Computed values

Within SCAN, tetragonal Ni₂MgP₂ (I4/mmm) is found to have a N(E) within ~0.2 eV of E_F of 0.408 states/eV per atom. Zr2RuAl3 (R-3m) was studied in LDA, where its N(E) within ~0.2 eV of E_F equals 0.846 states/eV per atom. hexagonal InCu (P6₃/mmc) (-3% [11̄00] uniaxial strain) was studied in r2SCAN, where its N(E) within ~0.2 eV of E_F equals 0.412 states/eV per atom, its Fermi-surface average of v_F equals 10.60 10⁵ m/s, its strain-induced change in total energy equals 2.074 meV per atom and its applied uniaxial stress (σ > 0 for tension) equals -1.075 GPa. Within rSCAN, cubic Cu₅Y (F4̄3m) is found to have a N(E) within ~0.2 eV of E_F of 0.560 states/eV per atom. tetragonal Mo₂W₅Nb (I4/mmm) was studied in PBEsol, where its N(E) within ~0.2 eV of E_F equals 0.500 states/eV per atom, its Voigt–Reuss–Hill shear modulus equals 134.8 GPa, its Young's modulus E in the Hill approximation equals 350.8 GPa, its C11 equals 510.8 GPa, its C12 equals 186.6 GPa and its C13 equals 185.2 GPa. Within vdW-DF-cx, rhombohedral Sn₂HfSe₆ (R3̄) (under uniaxial strain of +3.6% in the [112̄0] direction, other dimensions fixed) is found to have a N(E) within ~0.2 eV of E_F of 0.156 states/eV per atom. Within PBEsol, rhombohedral ZnGePAs (R3m) (under 4 GPa) is found to have a N(E) within ~0.2 eV of E_F of 0.074 states/eV per atom. Within r2SCAN, tetragonal In₃Ge (I4/mmm) (constrained to the In₃Sn lattice) (remark: doubtful) is found to have a N(E) within ~0.2 eV of E_F of 0.471 states/eV per atom. Within LDA, tetragonal BiCu₃S₄ (I4̄2m) (constrained to the Cu₃SbS₄ lattice) is found to have a N(E) within ~0.2 eV of E_F of 0.568 states/eV per atom. Within PBEsol, A15 AuTa₃ (Pm3̄n) is found to have a N(E) within ~0.2 eV of E_F of 1.469 states/eV per atom. SrIrCuZn (R3m) (-1.5% uniaxial strain along [1-100]) was studied in PBEsol, where its N(E) within ~0.2 eV of E_F equals 0.447 states/eV per atom, its Fermi-surface average of v_F equals 4.767 10⁵ m/s, its strain-induced change in total energy equals 2.046 meV per atom and its applied uniaxial stress (σ > 0 for tension) equals -2.155 GPa. CaLaS2 (P4/mmm) was studied in HSE06, where its N(E) within ~0.2 eV of E_F equals 0.241 states/eV per atom and its Fermi-surface average of v_F equals 9.838 10⁵ m/s. Within PBEsol, trigonal Li₃Te₂ (P3̄m1) is found to have a N(E) within ~0.2 eV of E_F of 0.538 states/eV per atom, a ħω_p (directional average) of 3.668 eV, an in-plane Drude plasma frequency of 2.741 eV, an unscreened plasma frequency along c of 5.034 eV, a directionally averaged resistivity–mean free path product of 18.01 10⁻¹⁶ Ω m² and a (ρλ)_ab of 29.64 10⁻¹⁶ Ω m². hexagonal AgMgSb (P6₃mc) was studied in MGGAC, where its N(E) within ~0.2 eV of E_F equals 0.083 states/eV per atom. CaCdSi (P4/nmm) (on the lattice of CaMgSi) was studied in PBEsol, where its N(E) within ~0.2 eV of E_F equals 0.221 states/eV per atom, its ħω_p (directional average) equals 2.250 eV, its in-plane Drude plasma frequency equals 2.533 eV, its unscreened plasma frequency along c equals 1.535 eV, its directionally averaged resistivity–mean free path product equals 44.94 10⁻¹⁶ Ω m² and its (ρλ)_ab equals 38.52 10⁻¹⁶ Ω m². tetragonal IrFeSi₂ (P4/mmm) was studied in SCAN, where its N(E) within ~0.2 eV of E_F equals 0.411 states/eV per atom and its Fermi-surface average of v_F equals 5.397 10⁵ m/s. orthorhombic In₂Te (Cmcm) was studied in optB86b-vdW, where its N(E) within ~0.2 eV of E_F equals 0.414 states/eV per atom. Within HSE06, trigonal Ga₂Ir₂YMg (P3̄m1) (-2% equibiaxial strain in (0001)) is found to have a N(E) within ~0.2 eV of E_F of 0.174 states/eV per atom, a strain-induced change in total energy of 15.34 meV per atom and a half-trace of the in-plane stress tensor (compression negative) of -7.084 GPa. Within PBEsol, tetragonal Cd₄Sr (I4/mmm) (constrained to the SrIn₄ lattice) is found to have a N(E) within ~0.2 eV of E_F of 0.599 states/eV per atom. Within rVV10, trigonal MoVSSe₃ (P3m1) is found to have a N(E) within ~0.2 eV of E_F of 0.178 states/eV per atom, a spin polarization around the Fermi energy of -55.96 % and a largest local spin magnetic moment μ_spin of 0.914 μB. In4BiSb3 (I4mm) (at 2 GPa) was studied in r2SCAN+D4, where its N(E) within ~0.2 eV of E_F equals 0.263 states/eV per atom. Within PBEsol, orthorhombic TaSi₂ (Cmcm) (constrained to the ZrSi₂ lattice) is found to have a N(E) within ~0.2 eV of E_F of 0.463 states/eV per atom. Within LAK, tetragonal MoTi₂Zr (P4/mmm) is found to have a N(E) within ~0.2 eV of E_F of 1.537 states/eV per atom and a Fermi-surface average of v_F of 2.649 10⁵ m/s. monoclinic NiCo₃Rh₂ (C2/m) (+1% [001] uniaxial strain) was studied in LDA, where its N(E) within ~0.2 eV of E_F equals 1.508 states/eV per atom, its spin polarization around the Fermi energy equals -16.96 % and its largest local spin magnetic moment μ_spin equals 1.716 μB. orthorhombic MoZr₂N (Immm) was studied in r2SCAN, where its N(E) within ~0.2 eV of E_F equals 0.680 states/eV per atom, its Fermi-surface average of v_F equals 3.012 10⁵ m/s, its ħω_p (directional average) equals 3.532 eV and its directionally averaged resistivity–mean free path product equals 13.79 10⁻¹⁶ Ω m². cubic InAgYCa (F4̄3m) was studied in r2SCAN+rVV10, where its N(E) within ~0.2 eV of E_F equals 0.484 states/eV per atom, its Fermi-surface average of v_F equals 5.992 10⁵ m/s, its ħω_p (directional average) equals 4.502 eV and its directionally averaged resistivity–mean free path product equals 14.90 10⁻¹⁶ Ω m². hexagonal Ta₂Hf (P6̄m2) was studied in r2SCAN, where its N(E) within ~0.2 eV of E_F equals 1.071 states/eV per atom, its Fermi-surface average of v_F equals 3.766 10⁵ m/s, its ħω_p (directional average) equals 5.170 eV, its in-plane Drude plasma frequency equals 5.372 eV, its unscreened plasma frequency along c equals 4.739 eV and its directionally averaged resistivity–mean free path product equals 8.496 10⁻¹⁶ Ω m². Within mBEEF, WPt (Pmma) (on the lattice of TaPt) is found to have a N(E) within ~0.2 eV of E_F of 0.666 states/eV per atom and a Fermi-surface average of v_F of 3.974 10⁵ m/s. Within HSE06, tetragonal In₈Mg (I4/mmm) (remark: doubtful) is found to have a N(E) within ~0.2 eV of E_F of 0.357 states/eV per atom. Nb2BC (Amm2) was studied in PBEsol, where its N(E) within ~0.2 eV of E_F equals 0.382 states/eV per atom and its Fermi-surface average of v_F equals 6.181 10⁵ m/s. L12 Co₃V was studied in LDA, where its N(E) within ~0.2 eV of E_F equals 0.857 states/eV per atom and its Fermi-surface average of v_F equals 2.867 10⁵ m/s. ScHfAg4 (P4/mmm) was studied in r2SCAN+SOC, where its N(E) within ~0.2 eV of E_F equals 0.420 states/eV per atom.